Calculated properties

* AlMgO5P in P21/c, 600 K: r²SCAN third- to second-order force ratio F_3/F_2 in percent at classical thermal displacements 18, four-phonon scattering as a percentage of all scattering of heat-carrying phonons 16, percentage contribution of tunneling to thermal conductivity 20
* B6Ba7CrO18 in P-1, 600 K: r2SCAN+U lattice heat conductivity 0.83 W/m-K, isotope-pure lattice thermal conductivity (LTC) 0.83 W/m-K, κ_lat (grain size 100 nm) 0.79 W/m-K, phonon thermal diffusivity D_ph 0.33 mm²/s, constant-volume heat capacity 2.48 MJ/(m³ K), heat-capacity-weighted relative anharmonic linewidth (% of phonon frequency) 7.3
* AlNaSe2 in I4/mcm: r²SCAN vibrational free energy F_vib at T = 50 K 31 meV/atom, vibrational free energy F_vib at T = 100 K 26 meV/atom, vibrational free energy F_vib at T = 200 K 4 meV/atom, vibrational free energy F_vib at T = 298 K -29 meV/atom, vibrational free energy F_vib at T = 600 K -172 meV/atom, vibrational free energy F_vib at T = 1000 K -420 meV/atom
* B2BaGa2O7 in R32: HSE ion-clamped dielectric constant 2.48, index of refraction 1.57, Δn 0.040, below-bandgap Fresnel reflectance 0.050, electronic polarizability α_e 14.8 Å³ per formula unit